transition-state theory on rev-vdW-DF2//r2SCAN+rVV10 run on pristine Ru(0001), HfCl4 adsorbed on a full inhibitor layer of benzenethiol (bound by PhSH → C6H5* + S* + ½ H2; 1.9 per nm²), less one molecule per cell,, simulation cell cross-section 1.57 nm² (remark: not checked against measurements; with estimated vibrations) finished: Arrhenius activation energy for molecular desorption (250 °C) = 2.30 eV, log10 k_des (k_des in s⁻¹) for desorption of the intact molecule at 150 °C = -9.8, log10 k_des (k_des in s⁻¹) for desorption of the intact molecule at 250 °C = -4.5, log10 k_des (k_des in s⁻¹) for desorption of the intact molecule at 350 °C = -1.0
transition-state theory on HSE06-D3(BJ)//r2SCAN+rVV10 run on amorphous SiO2 with 4.1 OH/nm², (1-ethyl-1,4-cyclohexadiene)(ethylbenzene)ruthenium adsorbed on a full inhibitor layer of trimethoxy(propyl)silane (bound by Si(nPr)(OMe)3 + H* → SiC5H13O2* + CH4O; 2.8 per nm²), less one molecule per cell,, simulation cell cross-section 1.45 nm² (remark: not checked against measurements; one patch of a glass that a learned potential made; the slab has a lower form; with estimated vibrations) finished: Arrhenius activation energy for molecular desorption (250 °C) = 0.91 eV, log10 k_des (k_des in s⁻¹) for desorption of the intact molecule at 150 °C = 8.3, log10 k_des (k_des in s⁻¹) for desorption of the intact molecule at 250 °C = 10.3, log10 k_des (k_des in s⁻¹) for desorption of the intact molecule at 350 °C = 11.7
transition-state theory on r2SCAN+rVV10 run on OH- and NH-terminated β-Si3N4(0001) (6.0 OH/nm², 6.0 NH/nm²), tricarbonyl(2,3-dimethylbutadiene)ruthenium adsorbed, simulation cell cross-section 1.50 nm² (remark: not checked against measurements; the slab has a lower form) finished: Arrhenius activation energy for molecular desorption (250 °C) = 0.58 eV, log10 of the pre-exponential factor for molecular desorption in s⁻¹ at 250 °C = 18.3, log10 k_des (k_des in s⁻¹) for desorption of the intact molecule at 150 °C = 11.4, log10 k_des (k_des in s⁻¹) for desorption of the intact molecule at 250 °C = 12.7
transition-state theory on rev-vdW-DF2//r2SCAN+rVV10 run on pristine W(110), Mo(CO)6 adsorbed on a full inhibitor layer of octylphosphonic acid (bound by OctPO3H2 → PC8H18O3* + ½ H2; 5.4 per nm²), simulation cell cross-section 1.48 nm² (remark: not checked against measurements; with estimated vibrations) finished: Arrhenius activation energy for molecular desorption (250 °C) = 0.36 eV, log10 k_des (k_des in s⁻¹) for desorption of the intact molecule at 150 °C = 12.1, log10 k_des (k_des in s⁻¹) for desorption of the intact molecule at 250 °C = 13.0
transition-state theory on ωB97M-V//r2SCAN+rVV10 run on amorphous Al2O3 with 7.2 OH/nm², isopropoxodimethylaluminium adsorbed on a full inhibitor layer of (dimethylamino)trimethylsilane (bound by SiMe3(NMe2) + H* → SiC3H9* + C2H7N; 2.7 per nm²), simulation cell cross-section 1.11 nm² (remark: not checked against measurements; one patch of a glass that a learned potential made; the slab has a lower form; with estimated vibrations) finished: Arrhenius activation energy for molecular desorption (250 °C) = 1.38 eV, log10 k_des (k_des in s⁻¹) for desorption of the intact molecule at 150 °C = 6.7, log10 k_des (k_des in s⁻¹) for desorption of the intact molecule at 250 °C = 9.9, log10 k_des (k_des in s⁻¹) for desorption of the intact molecule at 350 °C = 12.0
transition-state theory on rev-vdW-DF2//r2SCAN+rVV10 run on amorphous HfO2 with 6.7 OH/nm², HfCl4 adsorbed on a full inhibitor layer of trimethoxy(phenyl)silane (bound by SiPh(OMe)3 + H* → SiC8H11O2* + CH4O; 2.5 per nm²), less one molecule per cell,, simulation cell cross-section 1.19 nm² (remark: not checked against measurements; one patch of a glass that a learned potential made; the reference layer relaxed to a lower form; with estimated vibrations) finished: Arrhenius activation energy for molecular desorption (250 °C) = 2.13 eV, log10 k_des (k_des in s⁻¹) for desorption of the intact molecule at 150 °C = -7.0, log10 k_des (k_des in s⁻¹) for desorption of the intact molecule at 250 °C = -2.2, log10 k_des (k_des in s⁻¹) for desorption of the intact molecule at 350 °C = 1.1